Computed values

MgHg3Zn2S6 (space group Cm), Hg_Zn^× center (site 2 of 2), 36-atom supercell, referenced to the pure elements by PET-OMAD-S (machine-learned potential) -> formation energy E_f 1.23 eV
La5Si2Te (space group Fmmm), V_Te^× center, 32-atom supercell, referenced to the pure elements by HSE06 (remark: doubtful: it includes the strain energy of another functional's geometry) -> formation energy E_f 4.05 eV